Calculated properties

crystal  system  theory  remark  result
amorphous SiO2 surface with an OH density of 4.1 nm⁻²  reaction Hthd → thd* + H* (by O-H scission, opening one of the surface's Si-O bonds; Hthd = 2,2,6,6-tetramethyl-3,5-heptanedione (enol)), 1.45 nm² supercell  HSE06-D3(BJ)//r2SCAN+rVV10  r2SCAN+rVV10 missed its lab check on barriers; one patch of a glass that a learned potential made; the slab has a lower form  activation barrier (from the adsorbed state) 1.46 eV; transition-state energy (relative to the separated reactants) 0.12 eV
otherwise Br-terminated Si(001)-(2×1)  reaction SiH2Cl2(g) → SiHCl2* + H* (dissociative adsorption) at the two atoms of one dimer (bare Si and bare Si), 2.36 nm² surface cell  HSE06-D3(BJ)//r2SCAN+rVV10 with a CCSD(T) cluster correction  r2SCAN+rVV10 missed its lab check on barriers  activation barrier (from the adsorbed state) 0.54 eV; transition-state energy (relative to the separated reactants) -0.16 eV; reverse barrier 2.09 eV; overall barrier (largest rise from any state to a later one) 0.54 eV